Calculated properties

When Pt(MeCp)Me3 adsorbed on TiN(111), with a full layer of O in the places of the next N (coverage 1.08 per nm², intact) is calculated with vdW-DF2 (remark: an idealized termination; a bond of the surface opens), the length of the shortest adsorbate-to-surface Pt-Ti bond is 2.89 Å.